Calculated properties

CuRhS2 (R-3m) by DFT-PBEsol -> formation energy -0.38 eV/atom
PbTaNbO6 (Cm) by DFT-PBEsol -> hole mass (harmonic mean over directions) 0.723 m_e, shear modulus (Hill average) 45.25 GPa, Young's modulus (Hill average) 117.2 GPa, highest zone-centre vibration of the computed cell 820.2 cm⁻¹, energy of mixing from PbNb2O6 and PbTa2O6 in the C2/m structure -0.953 meV/atom, Poisson's ratio (Hill average) 0.295
Hf2IrPd (I4/mmm) by DFT-r2SCAN (remark: without LO-TO splitting) -> highest zone-center phonon 142 cm-1
TaNbCN (Pmn21) by MACE-MPA-0 (machine-learned potential) -> formation energy -0.77 eV/atom
Pd5Sn (C2/m) by RPA@r2SCAN -> formation energy -0.41 eV/atom
LuMgNO (P4/mmm) by PET-OMat-S (machine-learned potential) -> elastic constant C44 128.9 GPa, Poisson's ratio (Hill average) 0.192, longitudinal speed of sound in a polycrystal 6.394 km/s, transverse speed of sound in a polycrystal 3.949 km/s, elastic Debye temperature 565.9 K
CaSn2S3 (I4/mmm) by vdW-DF3-opt2 -> formation energy -1.14 eV/atom
Si4GeSn3 (P2) by DFT-r2SCAN -> density of states within about 0.2 eV of the Fermi level 0.015 states/eV per atom
RhAl2In (I-4m2) by DFT-PBEsol -> resistivity times mean free path, ρλ (in the basal plane) 10.80 10⁻¹⁶ Ω m², resistivity times mean free path, ρλ (along c) 14.30 10⁻¹⁶ Ω m²
GaAlPBi (P-4m2) by DFT-r2SCAN -> elastic constant C44 43.84 GPa, Poisson's ratio (Hill average) 0.254, longitudinal speed of sound in a polycrystal 4.462 km/s, transverse speed of sound in a polycrystal 2.562 km/s, elastic Debye temperature 287.4 K
MgHg2Zn5S8 (P3m1) by DFT-r2SCAN -> electron effective mass 0.19 m_e
3R-copper aluminum dioxide, under biaxial strain of +1.5% in the (10-10) plane by mBJ -> computed band gap 2.00 eV
CaLuS2 (P4/mmm) by PET-MAD-S 1.6 (machine-learned potential) -> formation energy -2.24 eV/atom
iron(II) diphosphate (C2/m) by mTASK -> largest spin moment on one atom 3.794 μB
InAlO2 (Pna2_1) by SevenNet-0 (machine-learned potential) -> shear modulus (Hill average) 26.90 GPa, Young's modulus (Hill average) 65.53 GPa, Poisson's ratio (Hill average) 0.218, longitudinal speed of sound in a polycrystal 4.153 km/s, transverse speed of sound in a polycrystal 2.494 km/s, elastic Debye temperature 321.4 K
SnSi6C2Ge5 (R3m) by GFN1-xTB (tight binding) -> density of states within about 0.4 eV of the Fermi level 0.127 states/eV per atom